First-principles data

crystal & symmetry & system & functional & remark & surface energy σ [J m-2] \\
\hline
HfN$_{2}$Ti & Pmmn, no. 59 & (010) slab, slab thickness = 4.4 Å & PBEsol & - & 1.63 \\
HfVO4 & I41md & (110) surface, 7.1 Å film & r2SCAN & doubtful: it includes the strain energy of another functional's geometry & 1.01 \\